DFT results

Crystal, Space group, Case, Functional, Remark, Surface formation energy [J/m^2]
w-boron nitride (10-10), -, slab thickness = 6.6 Å, WC, doubtful: it includes the strain energy of another functional's geometry, 0.20
MnP-type palladium monogermanide (010), -, slab thickness = 3.6 Å, optB88-vdW, doubtful: it includes the strain energy of another functional's geometry, 1.01
orthorhombic hafnium germanate (100), Cmmm, slab thickness = 6.5 Å, MACE-MPA-0 (machine-learned potential), -, 0.51
orthorhombic Mg₄ZnO₅ (010), Immm, slab thickness = 4.2 Å, DFT (PBEsol), -, 0.96